First-principles data

HSE06 gives CsUBr₅ (C2/c, #15) a computed lowest direct bandgap of 3.22 eV.
r2SCAN gives NiCuZn₂ (P4/mmm, #123) a mean atomic volume of 12.0 Å³/atom.
r2SCAN+rVV10 predicts that Ca₂AuTe (Cmcm, #63) has a DOS at the Fermi level (SOC included) of 0.46 per eV per atom.
r2SCAN predicts that BaSr₄Pd (C2/m, #12) has a resistivity × MFP, worst axis of 57.7 ×10⁻¹⁶ Ω m² and a current spin polarisation P of -10 %.
r2SCAN gives Ba₂MgAu₂ (Ibam, #72) a ΔHf of -0.64 eV per atom.
HSE06 predicts that Ni7(TeO3)6Cl2 (R-3) has a largest sphere-integrated Ni moment magnitude of 1.72 μB.
r2SCAN predicts that SrZnGa₃ (I4̄m2, #119) has a g(EF) of 0.24 per eV per atom.
r2SCAN+rVV10 predicts that C₁₅H₁₄N₄O (P2₁, #4) has a mh* along [101] of 1.4 m_e, a m*h,b of 4.0 m_e and a hole mass 3° off [101̄] of 13 m_e.
r2SCAN gives GdPtF7 (P21/c) a net spin moment of 0.00 μ_B/atom.
r2SCAN predicts that ScIrZn2 (Pmmn) has a mean atoms-in-molecules (AIM) basin volume for Sc of 10.0 Å^3, a mean atoms-in-molecules (AIM) basin volume for Ir of 23.2 Å^3 and a mean atoms-in-molecules (AIM) basin volume for Zn of 13.9 Å^3.
r2SCAN gives Sr₃WO₅Cl₂ (Cmcm, #63) a hole effective mass along [100] of 1.1 m_e and a mh* (∥ c) of 1.9 m_e.
r2SCAN+rVV10 predicts that SrScAs (P4/nmm, #129) has an absolute value of the nuclear quadrupole coupling constant of scandium of 3.60 MHz, a maximum scandium nuclear quadrupole resonance (NQR) frequency of 0.772 MHz, an EFG tensor eigenvalue Vzz for As of 5.22 ×10²¹ V/m², an EFG asymmetry (As) of 0.00, an absolute value of the nuclear quadrupole coupling constant of arsenic of 39.3 MHz and a maximum arsenic nuclear quadrupole resonance (NQR) frequency of 19.6 MHz.